First-principles data

Within PET-OMAD-S (machine-learned potential), In₄Sn₄BiSb₃ (P-43m) (remark: doubtful: the cell and its end members may not have kept one structure) is found to have an energy of mixing from InSnBi and InSnSb in the F-43m structure of -2.231 meV/atom.